Calculated properties

| compound | case | theory | r(As-oxo) [Å] | As–OH distance [Å] |
|---|---|---|---|---|
| aqueous species AsO₃(OH)²⁻ | four-coordinate tetrahedral, total spin 0 | B3LYP-D4/C-PCM with no outer waters | 1.686 | 1.828 |